Computed values

| Formula | Symmetry | Functional | G_VRH [GPa] | VRH-averaged elastic modulus E [GPa] | Elastic constant C11 [GPa] | Elastic constant C12 [GPa] | Elastic constant C13 [GPa] | Elastic constant C33 [GPa] |
|---|---|---|---|---|---|---|---|---|
| BaInSiF | P4/nmm, No. 129 | PET-MAD-S 1.6 (machine-learned potential) | 22.22 | 56.95 | 85.15 | 29.09 | 31.09 | 50.20 |
| SrCuMnGe₂ | I4̄m2, No. 119 | MACE-MPA-0 (machine-learned potential) | 37.17 | 92.55 | 114.0 | 17.88 | 46.64 | 94.52 |